First-principles data

HISS predicts that a-Sn-Zn-O (Sn:Zn = 1:1) containing an H_i defect (remark: a learned potential made the glass; not checked against measurements) has a standard deviation over sites of the (+1/-1) transition level (only hydride configurations counted for charge -1) of 0.19 eV.